Simulation summary

Calculations on C12H12BN8O4PbRe in P-1 with HSE06 hybrid DFT yield a computed band gap of 4.3 eV.